α-cristobalite SiO2(101) with 4.9 single silanols per nm², band of the Zr-Cl stretch of Cl bonded to Zr (one mode per cell) at the reacting site after the step Hf-O-H* + ZrCl4 → Hf-O-ZrCl3* + HCl (earlier: HfCl4 binds at O-H and loses Cl as HCl, then H2O replaces the grafted group's Cl with OH, releasing HCl (three times)), 1.6 nm² cell by r2SCAN+rVV10 (remark: the product may have lower forms) → average length of the stretching bonds 2.428 Å, longitudinal Cartesian force constant between the bonded atoms 9.1 eV/Å²